Calculated properties

Formula  Symmetry  System  Theory  Remark  Surface energy [J/m²]
Ta2V3Mn  R-3m  (02-21) surface, no spin  r²SCAN  -  3.33
(001)-oriented UCd₃O₆ surface  P2₁/c  -  r²SCAN  -  0.96
(211)-oriented RhNb₈ surface  I4/mmm  -  r²SCAN  -  2.61
(101)-oriented Ga₂Sr₃O₆ surface  I4/mmm  -  r2SCAN+rVV10  -  1.10
(001)-oriented scheelite-type yttrium orthovanadate surface  -  -  r2SCAN+rVV10  -  1.04
(021)-oriented TbGeBi surface  Cmcm  -  r2SCAN+rVV10  -  0.75
(11-1)-oriented RhScO₃ surface  P2₁/c  -  r²SCAN  -  1.90
(20-21)-oriented Sn₂NiZr₆ surface  P-62m  treated as non-magnetic  r²SCAN  -  1.73
(10-1)-oriented double perovskite strontium zinc tungstate surface  P2₁/c  -  r²SCAN  -  1.02
(112)-oriented Ga₃Rb surface  I-4m2  -  r2SCAN+rVV10  -  0.75
(10-12)-oriented PdCeSb surface  P6₃/mmc  -  r²SCAN  -  0.85
(231)-oriented Au₄V surface  I4/m  -  r²SCAN  -  1.16
Mn13Fe2  P-1  (001) surface  r²SCAN  -  1.58
Bi3Cu4ScW8O32  P-1  (100) surface  r²SCAN  -  0.50
(311)-oriented In₃₂BP₃₁ surface  P-43m  -  r2SCAN+rVV10  -  0.98
(100)-oriented erbium aluminate perovskite surface  -  -  r²SCAN  -  1.76
(111)-oriented Ti₃Ge₂ surface  P4/mbm  -  r²SCAN  -  1.88
ScTe  Fm-3m  (100) surface  r²SCAN  -  0.27
(103)-oriented GaWTi₂ surface  P4/mmm  -  r²SCAN  -  2.42
(10-1)-oriented Mo₁₅CrY₁₆O₄₈ surface  P-1  -  r2SCAN+U  -  1.61
WSe7F48  R-3  (0001) surface  r2SCAN+rVV10  -  0.10
(100)-oriented SnBe₇Mg₈Te₁₆ surface  I-4  -  r²SCAN  -  0.56
(110)-oriented Ga₃FeMn₂ surface  Cmce  -  r²SCAN  -  1.43
(001)-oriented ZnCu₂SiTe₂S₂ surface  Fmm2  -  r2SCAN+rVV10  may be polar  0.61
Sc4ZrO  C2/c  (301) surface  r2SCAN+rVV10  -  1.59
(100)-oriented CrCu₁₆Ca₇S₁₆ surface  C2/m  -  r²SCAN  -  0.74
(001)-oriented TiSc₂N₃ surface  I4/mmm  -  r2SCAN+rVV10  -  1.54
(211)-oriented ZnHf surface  Pm-3m  -  r²SCAN  -  2.05
(310)-oriented AgSr₄Ba₁₁O₁₆ surface  I4/mmm  -  r²SCAN  -  0.50
(0001)-oriented CaGa₂O₇B₂ surface  R32  -  r²SCAN  -  0.94
(10-14)-oriented NiMgO₂ surface  R-3m  -  r2SCAN+U  -  1.11
(001)-oriented Hf₈ON₂ surface  C2/m  -  r2SCAN+rVV10  -  2.08